First-principles data

Calculations on the (0 0 1) surface of Au-Ag compound Au2Ag3 (C2/m) (4.5 Å thin film) with DFT (PBEsol) yield a surface energy of 1.2 J m-2.
With DFT (r2SCAN), we obtain for a neutral vacancy on the Cu sublattice in Ru-Cu-Al compound Ru3CuAl4 (Pmmm) (32-atom supercell) a max. displacement of host atoms of 0.105 angstrom.
With hybrid DFT (HSE06), we obtain for the (0 1 0) surface of Ga3PAs2 (Cc) (11.8 Å thin film) an average distance from each atom to its closest neighbor of 2.383 angstrom, a separation of the film's two opposite outermost atomic planes of 10.41 angstrom and a min. internuclear distance of 2.329 angstrom.
With DFT (r2SCAN), we obtain for a neutral O interstitial in Co-Pt compound Co8Pt (I4/mmm) (27-atom supercell) a D(E) averaged from about 0.4 eV below to about 0.4 eV above E_F of 0.815 states/eV per atom, a degree of spin polarisation around E_F of -67.40 %, a M_tot per cell of 46.54 Bohr magnetons and a maximum local spin moment of 2.022 Bohr magnetons.